DFT results

half-OH, half-H terminated Si(100)-(2×1) surface (one of each per dimer, every OH on the same side of the row), etch step (*Si)2(*SiH)Si(OH) + HF(g) → (*Si)2SiF(OH) + *SiH2 (HF breaking the Si-Si dimer bond), 1.18 nm² cell by transition-state theory on ωB97M-V//r²SCAN+rVV10 with a CCSD(T) cluster correction (remark: r2SCAN+rVV10 missed its lab check on barriers; a higher saddle may lie on the way; a lower path may exist) -> common logarithm of the reaction frequency per free site in s⁻¹ at 25 °C, gas supplied at 1 Torr -21.2, common logarithm of the reaction frequency per free site in s⁻¹ at 250 °C, gas supplied at 1 Torr -10.8, common logarithm of the reaction frequency per free site in s⁻¹ at 600 °C, gas supplied at 1 Torr -5.2, log10 of the rate coefficient in s⁻¹ for crossing the activation barrier from the adsorbed state, 25 °C -21.1, log10 of the rate coefficient in s⁻¹ for crossing the activation barrier from the adsorbed state, 250 °C -6.3, log10 of the rate coefficient in s⁻¹ for crossing the activation barrier from the adsorbed state, 600 °C 1.6